Simulation summary

Task: estimate the PET-OMat-S+D3(BJ) (machine-learned potential) result for In2Ga3As4Sb in Imm2.
Answer: formation energy per atom -0.19 eV atom⁻¹

Task: estimate the evGW@r2SCAN result for an In dopant on a Sc site (site 1 of 2) in YSc4AlN6 in Pmmm, No. 47 (site fraction 1/8).
Answer: calculated width of the largest electronic gap close to E_F 1.553 eV and calculated gap between the highest occupied and lowest unoccupied levels 1.553 eV

Q: What does SG4 give for Nb4InSiC2 in P-6m2, No. 187?
A: The D(E) averaged from about 0.4 eV below to about 0.4 eV above E_F is 0.447 states/eV per atom.

Q: What does TM give for Y2Rh2Au (100) in P4/mbm, No. 127 (t_film = 10.7 Å) (remark: doubtful: it includes the strain energy of another functional's geometry)?
A: The surface energy γ is 1.78 J/m2.

Q: What does r2SCAN+D3(BJ) give for an atomically thin sheet of Hf2NbSnS8 in P2/m, No. 10 (1 monolayer)?
A: The cleavage energy E_cl is 0.34 J/m2.

Task: estimate the r2SCAN result for YSc3Cu4 in P4/mmm, No. 123.
Answer: unit cell dimension a 4.655 Å and c-axis lattice parameter 6.603 Å

Q: What does vdW-DF2 give for La3Rh2In3 in P-1, No. 2?
A: The D(E) averaged from about 0.4 eV below to about 0.4 eV above E_F is 0.613 states/eV per atom.

Task: estimate the HISS result for MgZn3SeTe3 (010) in Cm, No. 8 (t_film = 8.5 Å).
Answer: calculated smallest valence-to-conduction band gap at the same k-point 3.217 eV

Task: estimate the PBEsol result for a (110) film of NbVMn2 (about 10 Å thick, with Fe for the outermost Mn).
Answer: D(E) averaged from about 0.2 eV below to about 0.2 eV above E_F 0.743 states/eV per atom

Task: estimate the PBEsol result for Hf2NbVN4 (010) in Cm, No. 8 (t_film = 4.7 Å).
Answer: vacuum work function 3.74 eV

Task: estimate the r2SCAN result for Fe4Rh5Cu in P4/mmm, No. 123.
Answer: formation energy per atom -0.21 eV atom⁻¹

Q: What does HSE06 give for a neutral Mo vacancy defect (next to 6 Mo and 2 Ti) in TiMo3 in Cmmm, No. 65 (supercell of 36 atoms)?
A: The D(E) averaged from about 0.4 eV below to about 0.4 eV above E_F is 0.702 states/eV per atom.

Q: What does r2SCAN give for Hf3Zn2 in P4/mmm, No. 123?
A: The formation energy per atom is -0.18 eV atom⁻¹.

Q: What does MACE-MPA-0 (machine-learned potential) give for a Sn dopant on an Al site in Fe2CoAl4 in I4/mmm, No. 139 (site fraction 1/16)?
A: The substitution energy is 1.24 eV.

Task: estimate the PBEsol result for Cu21SiGe2 in Immm.
Answer: longitudinal acoustic velocity (polycrystalline average) 5.115 km s⁻¹, transverse acoustic velocity v_T in polycrystalline form 2.445 km s⁻¹ and Debye temperature Θ_D from the average sound velocity 361.3 K

Q: What does rVV10 give for an atomically thin sheet of GeBiTe3 in P-31m, No. 162 (2-layer)?
A: The valence band maximum below the vacuum level is 5.19 eV.